Computed values

MgSc2Ni (P4/mmm)
functional: HSE06
bulk modulus B0: 67 GPa

YIn2AlN4 (Pmm2)
functional: PBEsol
bulk modulus B0: 136 GPa

Al6NiFe2Mn3 (#65)
functional: PBEsol
bulk modulus B0: 167 GPa

NaAsTe2 (#160)
functional: PBEsol
bulk modulus B0: 35 GPa

Al2SrS2Se2 (#66)
functional: PBEsol
bulk modulus B0: 37 GPa

CuYLaGe (#38)
functional: HSE06
bulk modulus B0: 60 GPa

Sr3S2Se (#164)
functional: LDA
bulk modulus B0: 56 GPa

SnGdO (#129)
functional: MACE-MPA-0 (machine-learned potential)
bulk modulus B0: 74 GPa

Sc3K3Te5Se (#8)
functional: PET-OMat-S (machine-learned potential)
bulk modulus B0: 31 GPa

HgZn4S4Te (R3m)
functional: PBEsol
bulk modulus B0: 66 GPa

CdCaSr4O6 (#12)
functional: PBEsol
bulk modulus B0: 102 GPa

Sr3BaSi8 (#155)
functional: PET-OMAD-S (machine-learned potential)
bulk modulus B0: 56 GPa